Computed values

Compound; Space group; System; Method; Density of states within about 0.2 eV of the Fermi energy [states/eV per atom]; avg. Fermi velocity vF [10⁵ m/s]; Energy relative to the unstrained structure [meV per atom]; Direction-averaged in-plane stress σip (positive for tension) [GPa]
γ''-NbNi3; I4/mmm; +1.5% biaxial strain in the (001) plane; DFT (PBEsol); 0.436; 3.930; 5.027; 4.623